DFT results

## wurtzite GaN (space group P63mc), Mg on Ga's site next to Zn on Ga's site, charge -1, spin 1/2, about C1 symmetry, nucleus: Ga with 4 N at 1.93 to 1.95 Å, 3.64 Å from the atom with the most spin
HSE results
CQ(⁶⁹Ga): -5.37 MHz
EFG asymmetry (Vxx − Vyy)/Vzz: 0.09
integrated spin magnetization in the atom's Voronoi volume: -0.002 electrons
Ns↑ − Ns↓ in the atom's PAW sphere: -0.001 electrons
net p-electron spin within the atom's projector augmented-wave sphere: -0.002 electrons
atomic d spin population ρd (PAW sphere): 0.001 electrons

## β-Ga₂O₃, Sr_{Ga} defect, charge 0, spin 1/2, on the Ga site with 6 O at a mean 2.00 Å, about C1 symmetry, nucleus: Ga with 6 O at 1.93 to 2.09 Å, 2.09 Å from the atom with the most spin
HSE results
remark: a lower, rearranged state exists; the sign means little, as η is near 1
CQ(⁶⁹Ga): -15.1 MHz
EFG asymmetry (Vxx − Vyy)/Vzz: 0.97

## InGaZnO₄ (space group P2/m, monoclinic), nearest-neighbor N_{O}–N_{O} pair, Ga and Zn ordered in rows, charge +1, spin 1/2, on the O site with 2 Ga and 2 Zn at a mean 1.99 Å and the O site with 2 Ga and 2 Zn at a mean 1.99 Å, about C2h symmetry, nucleus: Ga with 3 O at 1.80 to 1.87 Å and 1 N at 1.85 Å, 1.85 Å from the atom with the most spin, mean of 2 alike
DD-PBE0 on HSE06 geometries results
CQ(⁶⁹Ga): -22.2 MHz
integrated spin magnetization in the atom's Voronoi volume: 0.004 electrons